crystal, symmetry, case, theory, remark, result, experimental value
Ag2Sb, P4/nmm, -, GGA-PBE, -, density of states within about 0.2 eV of the Fermi energy 0.366 states/eV per atom, -
1T-SnSe2, -, -, GW (G0W0@PBE), -, calculated min. direct gap 1.349 eV, "smallest direct gap 1.62 eV (CdI2 type, single crystal, 300 K, forbidden direct transitions, optical absorption edge)"
zinc-blende TaC, -, [001]–[110] shear strain: +6.75%, r²SCAN, -, density of states within about 0.2 eV of the Fermi energy 0.331 states/eV per atom; mean Fermi speed 7.366 10⁵ m/s; E_strain 18.99 meV per atom; shear stress τ 6.470 GPa, -
Ge2ZrHfO6, P4/mmm, -, SevenNet-l3i5 (machine-learned potential), -, softest optical mode frequency at q = 0 (negative if unstable) -294.2 cm^-1, -
Ca2SnZrO6, Fm-3m, same cell size and shape as Pb2SnZrO6, HSE06@PBE, -, calculated E_g 5.13 eV, -
MgMnO3, Pm-3m, -, GGA-PBEsol, doubtful, density of states within about 0.2 eV of the Fermi energy 0.181 states/eV per atom; electron spin polarization in an energy window around E_F 89.57 %, -
TiReS4, P-6m2, -, r²SCAN, doubtful: it includes the strain energy of another functional's geometry, formation energy -0.87 eV/atom, -
Sn3SSeTe, P3m1, same cell size and shape as Pb3SSeTe, GLLB-SC, -, calculated min. direct gap 0.378 eV, -
MnCr2Se2O10, C2/m, -, PBE+U, -, magnetization M 0.33 μ_B/atom, -
MgSiN2, R-3m, -, GGA-PBE, doubtful: it includes the strain energy of another functional's geometry, energy relative to the Pna21 phase 281.6 meV per atom, -
Sn2HfS5Se, P3m1, -, LDA, -, m_e* 0.46 m_0, -
ScCu2InO4, P-3m1, -, GGA-PBEsol, -, G_VRH 41.61 GPa; aggregate Young's modulus Y (VRH) 113.7 GPa; stiffness matrix element C11 196.2 GPa; stiffness matrix element C12 75.27 GPa; stiffness matrix element C13 109.5 GPa, -